DFT results

Task: estimate the HSE06 result for a C dangling bond (backed by three Si, a C adatom over a second-layer C) near the interface of nitrided SiO2 on the polar faces of 4H-SiC (0.4 Å into the amorphous SiO2 from interface 1, the Si face, (0001), of 4H-SiC against nitrided SiO2) (remark: one site in one model; this method missed its lab check; includes rebonding).
Answer: vertical 0-to-+1 level measured from the valence band maximum of 4H-SiC 0.66 eV, E$_{relax}$ after vertical transition (0 → +1) 1.87 eV and total mass-weighted displacement, +1/0 2.3 amu^½ Å